Q: What does r²SCAN give for Mn2BiBr [P3m1]?
A: The net magnetization is 0.0 μB/atom.

Q: What does PBEsol give for CrNbCSi [R3m] (biaxial ε_∥ = -0.8%, (0001) plane)?
A: The lattice parameter a is 2.946 Å, the lattice parameter c is 19.29 Å, the mass per unit volume is 6.358 g/cm³, the average distance from each atom to its closest neighbor is 2.159 Å, the shortest center-to-vertex distance in the C coordination polyhedron is 1.938 Å and the maximum distance from C to its first-shell neighbors is 2.165 Å.

Task: estimate the GFN1-xTB (tight binding) result for Ga3AlO6 [R3] (biaxial ε_∥ = +1.5%, (0001) plane).
Answer: E(ε) − E(0) 4.253 meV per atom and average in-plane normal stress (+ tensile, − compressive) 4.320 GPa

Q: What does HSE06@PBE give for Mo4SeTe7 [Pm] (biaxial ε_∥ = +3%, (001) plane)?
A: The theoretical electronic band gap is 0.8 eV.